Simulation summary

water-solvated [Ru(CH2N5)(CH3N5)(OH)2(H2O)2] complex, octahedral, doublet, ligand bound by 2 ring N, protonated at ring N; ligand, in any protonation state: 5-aminotetrazolate by ωB97M-V/SMD//B3LYP-D4 with no outer waters => lowest Wiberg bond order from Ru to the ligand's ring N 0.35, highest Wiberg bond order from Ru to the ligand's ring N 0.42, smallest Ru–O(hydroxide) Wiberg bond index (WBI) 0.63, highest WBI among the Ru–OH bonds 0.69, lowest Wiberg index between ruthenium and an aqua ligand 0.25, Ru–H₂O Wiberg bond order (highest value) 0.26